| formula | space group | case | theory | remark | result |
|---|---|---|---|---|---|
| LaAsIn₂O₆ | P3̄m1, no. 164 | - | PBEsol | - | hole eff. mass (directional harmonic avg.) 2.190 mₑ |
| LuTlSSe | R3m, no. 160 | - | PBE | - | hole eff. mass (directional harmonic avg.) 0.302 mₑ |
| ordered Zr₀.₂₅Ti₀.₇₅O₂ | P4̄m2, no. 115 | - | optB88-vdW | - | hole eff. mass (directional harmonic avg.) 2.124 mₑ |
| cesium palladium iodide Cs₂PdI₆ | I4/mmm, no. 139 | +1% (001) biaxial strain | PBEsol | doubtful: the gap is so narrow that the bands may be inverted | hole eff. mass (directional harmonic avg.) 1.022 mₑ |
| ordered Zn₀.₅Cd₀.₅S₀.₅Se₀.₅ | Pm, no. 6 | under uniaxial strain of -2% in the [010] direction | GLLB-SC | - | hole eff. mass (directional harmonic avg.) 0.332 mₑ |
| ordered Cd₀.₂₅Hg₀.₂₅Zn₀.₅S | Cm, no. 8 | -1.2% (010) biaxial strain | PBE | - | hole eff. mass (directional harmonic avg.) 0.315 mₑ; energy relative to the unstrained structure 2.212 meV/atom; avg. in-plane stress (+ = tension) -1.149 GPa |
| HfGe₂SiO₈ | Pm, no. 6 | - | PBEsol | - | hole eff. mass (directional harmonic avg.) 1.513 mₑ |
| Ta2O5 | Cmmm | +1% biaxial strain in the (100) plane, other dimensions held | r2SCAN+rVV10 | - | hole eff. mass (directional harmonic avg.) 2.158 mₑ; energy relative to the unstrained structure 4.808 meV/atom; avg. in-plane stress (+ = tension) 5.891 GPa |
| Ga2Al2PAs3 | P-4m2 | +1% biaxial strain in the (001) plane, other dimensions held | LDA | - | hole eff. mass (directional harmonic avg.) 0.160 mₑ |
| yttrium gallium aluminum nitride YGaAl₂N₄ | P3m1, no. 156 | cell parameters taken from ScGaAl₂N₄ | WC | - | hole eff. mass (directional harmonic avg.) 0.788 mₑ |
| ordered Mg₀.₂₅Zn₀.₇₅O | P3m1, no. 156 | -2.25% (101̄0) biaxial strain | PBE | - | hole eff. mass (directional harmonic avg.) 0.808 mₑ; energy relative to the unstrained structure 7.287 meV/atom; avg. in-plane stress (+ = tension) -3.948 GPa |
| ordered W₀.₅Mo₀.₅SSe | P6̄m2, no. 187 | - | PBE+D3(BJ) | - | hole eff. mass (directional harmonic avg.) 0.750 mₑ |